Calculations on a free-standing (111) slab of polar orthorhombic (Pca21) HfO$_{2}$ with 5 cation layers (polar axis ∥ c, adsorbate-free) with one-shot HSE06 on r2SCAN+rVV10 orbitals and geometries (remark: this method missed its lab check; the k-mesh can miss a band edge) yield an ionisation energy (from the bulk band edge, polarization's positive face) of 7.04 eV and an ionisation energy (from the bulk band edge, polarization's negative face) of 9.27 eV.
Calculations on an isolated slab with 8 metal-atom layers built from bulk P21/c ZrO$_{2}$ in the ($\bar{1}$01) orientation (3 O replaced by NH on each surface per 35 Å² cell) with HSE06 on r2SCAN+rVV10 geometries (remark: not checked against measurements; sensitive to the arrangement of H; the k-mesh can miss a band edge) yield an ionisation energy (mean of both faces) of 5.38 eV, an electron affinity (mean of both faces) of 0.78 eV and a calculated band gap (counting any surface states) of 4.6 eV.